DFT results

* H-covered AlN(0001)-2×2 with N adatoms, reaction CH3(g) + H* → CH4(g) (abstraction by a radical) at a surface N adatom, 1.00 nm² cell: r2SCAN+rVV10 (remark: not checked against measurements; an electron probably moves on adsorption; the surface has already gained unpaired spins) adsorption energy before reaction (negative if bound) -0.67 eV